At the r2SCAN meta-GGA level, HfNiF6 [R-3, No. 148] shows a net magnetization of 0.00 μB/atom.
According to r2SCAN+rVV10, AlAu2BS4 [I-4, No. 82] has a net magnetization of 0.00 μB/atom.
At the r2SCAN meta-GGA level, Ti2Sc2N3 [C2/m, No. 12] shows a net magnetization of 0.16 μB/atom.
According to rev-vdW-DF2, Bi2Ge2S5 [P-3m1, No. 164] has a net magnetization of 0.00 μB/atom.
According to r2SCAN meta-GGA, Cu2SiTe2Se [Cmc21] has a net magnetization of 0.00 μB/atom.
At the r2SCAN+rVV10 level, La4SrTe5 [I4/mmm, No. 139] shows a net magnetization of 0.00 μB/atom.
At the r2SCAN meta-GGA level, TlYP2Se6 [P21] shows a net magnetization of 0.00 μB/atom.
According to r2SCAN meta-GGA, FeCuSr2O3S [P4/nmm, No. 129] has a net magnetization of 0.00 μB/atom.
According to r2SCAN meta-GGA, ZnSc2N [Cmcm, No. 63] has a net magnetization of 0.00 μB/atom.
According to r2SCAN meta-GGA, TiP2 [Pnma, No. 62] has a net magnetization of 0.00 μB/atom.
According to r2SCAN meta-GGA, Ce4As3 [I-43d] (remark: the magnetic order is undecided) has a net magnetization of 0.96 μB/atom.
At the r2SCAN+U level, FeNb2O6 [Pbcn] (remark: the magnetic order is undecided) shows a net magnetization of 0.00 μB/atom.
According to r2SCAN meta-GGA, Sr3Nb4O12 [Im-3] has a net magnetization of 0.00 μB/atom.
At the r2SCAN meta-GGA level, Hf2TcAl [Fm-3m] shows a net magnetization of 0.00 μB/atom.
At the r2SCAN meta-GGA level, Ga2Rh3Ba [P6/mmm, No. 191] shows a net magnetization of 0.00 μB/atom.
At the r2SCAN meta-GGA level, PbMgBa [P4/nmm, No. 129] shows a net magnetization of 0.00 μB/atom.
According to r2SCAN+rVV10, SnPb4TeS4 [R3m, No. 160] has a net magnetization of 0.00 μB/atom.
According to r2SCAN meta-GGA, NiBa2Si3 [P-62m, No. 189] has a net magnetization of 0.00 μB/atom.
At the r2SCAN meta-GGA level, LuLiTeS [R3m, No. 160] shows a net magnetization of 0.00 μB/atom.
At the revTPSS level, Ta5Mn3 [P4/mmm] shows a net magnetization of 0.00 μB/atom.
At the optB86b-vdW level, IrBaSi [P4/nmm, No. 129] shows a net magnetization of 0.00 μB/atom.
According to r2SCAN meta-GGA, Ca2FeO3Br [P4/nmm] has a net magnetization of 0.00 μB/atom.
According to r2SCAN+rVV10, CuIn2AsTe2 [Cm] has a net magnetization of 0.00 μB/atom.
At the r2SCAN+D4 level, TiTe3 [P21/m, No. 11] shows a net magnetization of 0.00 μB/atom.
According to r2SCAN+rVV10, Si3As4 [I-42m, No. 121] has a net magnetization of 0.00 μB/atom.
At the HSE06 hybrid DFT level, Sr2Hf3O8 [C2/m] shows a net magnetization of 0.00 μB/atom.
At the r2SCAN meta-GGA level, Sc2CdN [Cmcm] shows a net magnetization of 0.00 μB/atom.
At the r2SCAN meta-GGA level, HfY5N5 [C2/m, No. 12] shows a net magnetization of 0.00 μB/atom.
According to r2SCAN+U, V3MgO9 [C2/c, No. 15] has a net magnetization of 0.08 μB/atom.
At the r2SCAN+U level, VSbO5 [C2/c, No. 15] shows a net magnetization of 0.00 μB/atom.
According to r2SCAN meta-GGA, AgYbGe [P-62m, No. 189] (remark: the magnetic order is undecided) has a net magnetization of 0.14 μB/atom.
At the r2SCAN+U level, CrTiO4 [I41/amd] shows a net magnetization of 0.33 μB/atom.